Simulation summary

At the rev-vdW-DF2 level, NbIr3 (Pm-3m) (+1% uniaxial strain along [110]) shows a DOS near E_F (about ±0.2 eV) of 0.413 states/eV per atom, a mean magnitude of the group velocity on the Fermi surface of 5.946 10⁵ m/s, a strain energy of 2.406 meV per atom and a stress along the uniaxial loading direction (positive for tension) of 5.162 GPa. At the r²SCAN level, SrCa2LaNi (P4/mmm) shows a DOS near E_F (about ±0.2 eV) of 0.716 states/eV per atom. At the sX-LDA level, HfTiWN3 (I4mm) (remark: doubtful) shows a DOS near E_F (about ±0.2 eV) of 0.231 states/eV per atom. According to r²SCAN, TiNbTaN3 (Cm) has a DOS near E_F (about ±0.2 eV) of 0.547 states/eV per atom, a directionally averaged bare plasma frequency of 3.248 eV and a (ρλ)_avg over directions of 13.89 10⁻¹⁶ Ω m². At the GGA-PBEsol level, TaPd2 (Immm) (-2.25% uniaxial strain along [001], other dimensions held) shows a DOS near E_F (about ±0.2 eV) of 0.573 states/eV per atom, a mean magnitude of the group velocity on the Fermi surface of 5.347 10⁵ m/s, a strain energy of 9.952 meV per atom and a stress along the uniaxial loading direction (positive for tension) of -9.707 GPa. According to GGA-PBEsol, Y3Li2Ag (P4/mmm) has a DOS near E_F (about ±0.2 eV) of 0.992 states/eV per atom, a modulus of rigidity (Hill average) of 22.51 GPa, a modulus of elasticity (Hill average) of 57.25 GPa, a C11 of 62.83 GPa, a C12 of 35.21 GPa and a C13 of 31.56 GPa. According to r²SCAN, Mg6Ir2Rh (P-3m1) has a DOS near E_F (about ±0.2 eV) of 0.320 states/eV per atom. According to r²SCAN, In2BNAs2 (Cm) (on the lattice of In2BNP2) has a DOS near E_F (about ±0.2 eV) of 0.060 states/eV per atom.